Simulation summary

compound  symmetry  case  theory  remark  result
Co2PdAu6  C2/m  -  HISS  -  density of states within about 0.4 eV of the Fermi energy 0.235 states/eV per atom; spin polarization near the Fermi level -4.38 %; largest on-site spin moment 2.042 Bohr magnetons
CsCl-type NiMn  -  -  optB88-vdW  -  density of states within about 0.4 eV of the Fermi energy 0.787 states/eV per atom; spin polarization near the Fermi level -47.20 %; largest on-site spin moment 3.468 Bohr magnetons
Zr4V3N7  R3m  Sc substituting for Zr (site 2 of 4), 8.33% Sc  HSE  doubtful: the cells may differ in a second way, such as a distortion that only some of them made, so their differences needn't come from the stated change  density of states within about 0.4 eV of the Fermi energy 0.253 states/eV per atom
orthorhombic Au9CuAg2  Cmmm  -  r²SCAN  -  density of states within about 0.4 eV of the Fermi energy 0.259 states/eV per atom; VRH shear modulus G 21.82 GPa; E_VRH 62.30 GPa; highest phonon frequency at q = 0 for the cell used in the calculation 163.3 cm^-1; E_mix (ref. Au3Cu and Au3Ag, both P4/mmm) 17.45 meV/atom; ν_VRH 0.427
monoclinic Fe10Si  C2/m  -  HSE12  -  density of states within about 0.4 eV of the Fermi energy 0.370 states/eV per atom; spin polarization near the Fermi level -42.19 %; largest on-site spin moment 3.056 Bohr magnetons
orthorhombic Ti2TaSi6  C222  Hf atom occupying a Ta lattice site (HfTa), on 1 of 4 sublattice sites  GGA-PBEsol  -  density of states within about 0.4 eV of the Fermi energy 0.340 states/eV per atom
tetragonal Ag2CuAlSe4  I-4  -  SOGGA  -  density of states within about 0.4 eV of the Fermi energy 0.616 states/eV per atom
monoclinic TaSi7C8  Cm  neutral Ta-on-Si antisite defect (TaSi) (site 7 of 7), 32-site supercell  GFN1-xTB (tight binding)  -  density of states within about 0.4 eV of the Fermi energy 0.237 states/eV per atom
trigonal PdAu3In3Sn3  P3m1  -  HSEsol  doubtful  density of states within about 0.4 eV of the Fermi energy 0.275 states/eV per atom
cubic Laves phase LaAl2  -  Ga atom occupying an Al lattice site (GaAl), on 1 of 16 sublattice sites  r²SCAN  -  density of states within about 0.4 eV of the Fermi energy 0.550 states/eV per atom
Zr6Ni2Si5Ge  P1  close pair  HSE12s  -  density of states within about 0.4 eV of the Fermi energy 0.368 states/eV per atom
tetragonal CoAl4  I4/mmm  Ga atom occupying an Al lattice site (GaAl) (12-fold site), on 1 of 36 sublattice sites  HSE  -  density of states within about 0.4 eV of the Fermi energy 0.324 states/eV per atom
tetragonal MgRh2NiC  P4/mmm  -  r²SCAN  doubtful: the average over energy may be far from the value at the Fermi level itself, and can even change the other way  density of states within about 0.4 eV of the Fermi energy 0.374 states/eV per atom
tetragonal HfRh2Zn  P4/mmm  neutral vacant Zn site (VZn), 32-site supercell  GGA-PBEsol  -  density of states within about 0.4 eV of the Fermi energy 0.203 states/eV per atom
orthorhombic Sr2Ag4SnGe3  C222  -  HSEsol  -  density of states within about 0.4 eV of the Fermi energy 0.336 states/eV per atom
ZrCo4Au  F-43m  neutral Co-on-Au antisite, 24-atom cell  WC  -  density of states within about 0.4 eV of the Fermi energy 1.339 states/eV per atom; spin polarization near the Fermi level -67.42 %; net spin magnetization integrated over the cell 21.61 Bohr magnetons; largest on-site spin moment 1.692 Bohr magnetons